{"formula": "bare, unpassivated (001) surface of the monoclinic polymorph of HfO2", "case": "surface Hf atom (bonded to 6 O; 0.8 Å below the adsorbate-free surface's top heavy atom) beside intact adsorbed iPrOH, coverage 0.95 per nm²", "xc": "PBEsol ΔSCF on r2SCAN+rVV10 geometries", "remark": "its lab check passed, but had no case like this; the surface is metastable, as it has a lower form; at best metastable, as a reacted form is lower; a bond of the surface opens; less sure for a transition metal in a compound", "ΔBE(Hf 4f7/2) vs. the substrate peak [eV]": -0.15}
{"formula": "solid Mg(C14H29OSi2)2 (C14H29OSi2 has SMILES C[Si](C)(C)[CH-]C=C(CC1CCCO1)[Si](C)(C)C)", "case": "molecular crystal, space group Pccn, 4 formula units per primitive cell", "xc": "r2SCAN-D4//rev-vdW-DF2", "remark": "the same calculation in rev-vdW-DF2 missed its lab check on differences between like compounds", "static sublimation energy without vibrational contributions [kJ/mol]": 153.8, "Δ_subH at 298 K (approximated by static Δ_subE − 2RT) [kJ/mol]": 148.8, "D4 term of the sublimation energy excluding zero-point and thermal effects [kJ/mol]": 106.0}
{"formula": "corundum (Al2O3)", "case": "Sc_{Al}, charge -1, spin 1/2, about C1 symmetry, nucleus: Sc with 6 O at 2.04 to 2.19 Å, part of the defect and with the most spin", "xc": "PBEsol on HSE06 geometries", "integrated spin magnetization in the atom's Voronoi volume [electrons]": 0.489}
{"formula": "amorphous InGaZnO_x (In/Ga/Zn molar ratio 3/2/1)", "case": "In atom (bonded to 5 O at 2.08 to 2.43 Å), defect-free, quenched sample 4", "xc": "HSE06 on r2SCAN geometries", "remark": "such values missed their lab check, which had only other elements; a learned potential made the glass", "¹¹⁵In nuclear quadrupole coupling constant (C_Q) [MHz]": -276}
{"formula": "hydroxylated (101) face of α-cristobalite SiO2 with 4.9 OH nm⁻² present as single silanols", "case": "band of the O-C stretch of CH3 bonded to O (mixed with the Si-O stretch of O bonded to C and Si; 3 modes per cell) at the reacting site after the step O-H* + Si(nPr)(OMe)3 → O-Si(OMe)3* + C3H8, 1.6 nm² cell", "xc": "DFT-PBEsol", "remark": "not checked against measurements; the product may have lower forms; rough, from few k-points", "absolute IR intensity A per cell (E ∥ surface, both directions summed) [km/mol]": 690}
{"formula": "Hf0.5Zr0.5O2, polar orthorhombic phase (Pca21)", "case": "clamped to the polar phase's (011) plane at +2% biaxial strain, in its own lowest orientation, one quasi-random Hf16Zr16O64 cell", "xc": "r2SCAN+rVV10", "remark": "not checked against measurements", "pseudocubic short-axis length [Å]": 5.046, "intermediate-length cell edge in the pseudocubic setting [Å]": 5.083, "long-axis lattice parameter of the pseudocubic cell [Å]": 5.355}
{"formula": "β-Ga2O3", "sg": "C2/m", "case": "P_{Ga}, tetrahedral Ga site, charge +2", "xc": "HSE06 (partly with r2SCAN force constants) + T-matrix", "remark": "not checked against measurements; the defect's scattering is probably a little low; a charged defect's resonance can depend on the cell's size", "f_res,min from the phonon scattering phase shifts, sharp or broad resonance [THz]": 3.1}
{"formula": "amorphous InGaZnO_x (In/Ga/Zn molar ratio 2/3/1)", "case": "O atom (of a hydroxyl; neighbours In at 2.15 Å (which has 6 O), In at 2.24 Å (6 O), In at 2.39 Å (5 O); H at 0.981 Å; 0.98 Å from the defect) at interstitial H (charge +1; as a hydroxyl; nearest metals Ga at 2.6 Å, In at 2.6 Å, Ga at 2.7 Å, In at 2.8 Å and In at 3.0 Å)", "xc": "r2SCAN with half a core hole", "remark": "such values missed their lab check; a learned potential made the glass", "chemical shift of the O K absorption edge onset vs. the same atom with the defect absent [eV]": 2.29, "ΔE_centroid (O K-edge XAS, relative to the same atom without the defect) [eV]": 1.59}
{"formula": "near-interface Ga dangling bond with three N back-bonds at SiO2 on both polar faces of Al0.25Ga0.75N", "case": "0.6 Å into the Al0.25Ga0.75N from interface 1, the metal face, (0001), of Al0.25Ga0.75N against SiO2, total charge 0, reaction: among the atoms of Ga-H + H2O, a step that breaks Ga-H, Ga-O and O-H and forms Al-O, Ga-O and H-H", "xc": "DFT-r2SCAN", "remark": "one path at one site in one model; may include a change elsewhere in the stack; not checked against measurements", "reaction energy ΔE_r (E_FS − E_IS) [eV]": 0.94}
{"formula": "O atom in an interstitial position near the boundary between monoclinic HfO2(001) and amorphous SiO2", "case": "2.3 Å into the monoclinic HfO2 from interface 2, bonded to 3 Hf at charge 0, bonded to 3 Hf at charge -2", "xc": "TASK", "remark": "one site in one model; a metastable level in HSE06; the defect moves or rebonds away from this site; the same calculation in HSE06 missed its lab check", "0/-1 transition energy with respect to the valence-band top of monoclinic HfO2 [eV]": 1.48}
{"formula": "Ti2AlC", "sg": "P63/mmc", "case": "He trapped at a vacancy of C, He next to 3 Ti", "xc": "DFT-r2SCAN", "He vibrational energy ħω (lowest of three modes, frozen host lattice) [meV]": 53, "second-lowest of the three local vibrational mode energies of He (host atoms fixed) [meV]": 62, "ħω_max of the three He modes (fixed host) [meV]": 62}
{"formula": "(10-10) face of β-Si3N4 with 4.5 × 10¹⁴ NH2/cm² and 4.5 × 10¹⁴ NH/cm²", "case": "recoil ejection of N from the surface, kick along the outward normal to the N atom, which has 3 N-Si bonds to the surface and lies 2.70 Å below the highest atom, 1.32 nm² cell at 0 K, one trajectory after a recoil of 17.59 eV", "xc": "r2SCAN molecular dynamics", "perpendicular kinetic energy E_⊥ of N at 3.53 fs [eV]": 15.58, "perpendicular kinetic energy E_⊥ of N at 7.42 fs [eV]": 11.37, "perpendicular kinetic energy E_⊥ of N at 11.32 fs [eV]": 6.82, "perpendicular kinetic energy E_⊥ of N at 17.73 fs [eV]": 3.16, "perpendicular kinetic energy E_⊥ of N at 26.86 fs [eV]": 1.93, "perpendicular kinetic energy E_⊥ of N at 37.25 fs [eV]": 1.58}
{"formula": "anatase TiO2(001) surface hydroxylated with 4.7 singly coordinated (terminal) OH per nm²", "case": "reaction O-H* + O-Ti(OMe)3* → (O)2Ti(OMe)2* + MeOH (later ligand exchange; following O-H* + Ti(OMe)4 → O-Ti(OMe)3* + MeOH; the grafted Ti is bonded to one O and one OH of the surface), 1.28 nm² cell", "xc": "HSE06-D3(BJ)//r2SCAN+rVV10", "remark": "not checked against measurements; may be largely strain", "ΔE_rxn (adsorbed products, before desorption) [eV]": 0.80}
{"formula": "hydrogen-passivated Si(110) surface with one H per outermost Si atom", "case": "surface Si atom (bonded to 3 Si, and to O of the adsorbate; 0.2 Å above the adsorbate-free surface's top heavy atom) beside reacted RuO4 (split into HO3Ru (with H from the slab, on Si) and O (on Si)), coverage 0.80 per nm²", "xc": "r2SCAN+rVV10", "remark": "other products may be lower", "shortest Si-Si bond distance [Å]": 2.36, "longest Si–Si bond length [Å]": 2.53, "d(Si–O_ads) [Å]": 1.61}
{"formula": "bare Ag(111) surface", "case": "ordered monolayer of the phosphonic acid C12H24F3O3P (R-PO(OH)2 → RPO3H* + ½ H2, R = 12,12,12-trifluorododecyl), 4.63 molecules per nm², 1 per cell", "xc": "optB88-vdW on rev-vdW-DF2 geometries", "remark": "not checked against measurements", "reaction energy per molecule relative to the uncoated surface and gas-phase molecules (negative = favorable) [eV]": -2.63}
{"formula": "gas-phase dissociative ionization e⁻ + Zr(vinyl)(NMe2)3 → Zr(vinyl)(NMe2)2⁺ + NMe2 + 2 e⁻", "xc": "B2GP-PLYP-D3(BJ)//ωB97X-D3(BJ)", "remark": "not checked against measurements", "thermochemical threshold at 0 K [eV]": 9.17}
{"formula": "wurtzite AlN with silicon substituted on 6.25% of cation sites and a compensating cation-vacancy concentration of 2.08% of cation sites", "case": "(0001) film at +3% biaxial strain, one quasi-random Al44Si3N48 cell, lowest unconstrained path found for polarization reversal in 48 formula units", "xc": "HSE06 on r2SCAN+rVV10 geometries", "remark": "not checked against measurements", "activation barrier for ferroelectric switching [meV per formula unit]": 59.6}
{"formula": "3C-SiC (space group F-43m) doped with 1.5×10²¹ cm⁻³ V occupying 3.12% of the C sites", "case": "periodic array of neutral dopants, at the undoped r2SCAN lattice, site symmetry 3m, no spin-orbit coupling", "xc": "DFT-r2SCAN", "remark": "not checked against measurements; its carriers are neither clearly free nor bound; the valence band edge is ill-defined", "mean energy of the majority-spin V d level in the conduction band above the valence band edge [eV]": 3.93, "low-energy edge of the majority-spin vanadium d level in the conduction band, referenced to the valence band top [eV]": 3.24, "E_top − E_VBM of the majority-spin V d resonance in the conduction band [eV]": 4.45, "occupation of the V d level in the conduction band in the majority-spin channel [%]": 0.0, "share on V of the majority-spin V d level in the conduction band [%]": 32}
{"formula": "Mo(110)/amorphous Al2O3/Mo(110) with an excess of 6.2 O atoms nm⁻²", "case": "added N atom (bonded to 1 Al at 1.85 Å and 3 Mo at 1.97 to 2.04 Å; 1.0 Å outside the electrode's outer plane) at N on O's site (1.0 Å outside the electrode's outer plane) in a stack", "xc": "LAK ΔSCF on r2SCAN geometries", "remark": "atoms' shifts narrowly missed their lab check; one small model of the interface; the stack has a lower, rebuilt form; includes a wider rearrangement of the stack; atoms move off their sites; the oxide's binding energies are probably too high", "N 1s BE (vs. E_F, calibrated to one measured line) [eV]": 396.15}
{"formula": "Ti2CN", "sg": "I41/amd", "case": "vacancy-mediated Na diffusion on the Ti sublattice, an ordered alloy", "xc": "DFT-r2SCAN", "Bader atomic charge of sodium in the transition-state configuration [e]": 0.79, "Na magnetic moment at the saddle point [Bohr magnetons]": 0, "saddle-point relaxation volume [Å^3]": 7.5, "minimum Na-N distance at the transition state [Å]": 2.14, "minimum Na-C distance at the transition state [Å]": 2.18, "minimum Na-Ti distance at the transition state [Å]": 2.38}
{"formula": "H interstitial in amorphous In-Ga-Zn-O (In:Ga:Zn = 1:2:1)", "case": "171-atom sample no. 5", "xc": "HSE06 + transition-state theory with r2SCAN prefactors", "remark": "a learned potential made the glass; the activation energy is too high, to judge by measurements; the highest saddle's energy is only estimated", "trap-limited defect diffusivity at 100 °C as log10(D in cm²/s), E_F at the CBM, trapping in charge state -1": -16.0, "trap-limited defect diffusivity at 200 °C as log10(D in cm²/s), E_F at the CBM, trapping in charge state -1": -12.9, "trap-limited defect diffusivity at 300 °C as log10(D in cm²/s), E_F at the CBM, trapping in charge state -1": -10.9, "trap-limited defect diffusivity at 400 °C as log10(D in cm²/s), E_F at the CBM, trapping in charge state -1": -9.6}
{"formula": "reaction Ru(Cp)* → Ru(cyclo[CCHCHCHCH])* + H* on Al/Ru-terminated RuAl(110)", "xc": "harmonic transition-state theory on RPBE//rev-vdW-DF2", "remark": "an adsorbate's ring lies on the surface, and has nearly left its metal", "300 °C reverse rate constant per site at unit coverages, log10(k/s⁻¹)": 6.7}
{"formula": "Cl adsorbed on clean Pd(100), coverage 6.6 nm⁻²", "case": "removal of one surface atom as Pd(g), 1.21 nm² cell", "xc": "rev-vdW-DF2//r2SCAN+rVV10", "remark": "not checked against measurements; an upper bound; its electronic state is in doubt; r2SCAN+rVV10's magnetism here may be an artefact", "ΔE_removal at the most favorable site found, with any ligands drawn from the surface [eV]": 4.15}
{"formula": "diamond(100)-(2×1) with each dimer atom capped by one H, plus 3.0 nm⁻² adsorbed HCl", "case": "1.01 nm² cell", "xc": "r2SCAN+rVV10", "remark": "a rebuilt layer, which a real surface needn't reach; from a provisional projection", "baseline mean ICOHP per surviving C–C back bond, prior to modification, surface C that goes on to bond 1 added Cl [eV]": -10.08, "final-state average ICOHP of the unbroken back bonds to C of surface C atoms having 1 added Cl neighbours [eV]": -10.11}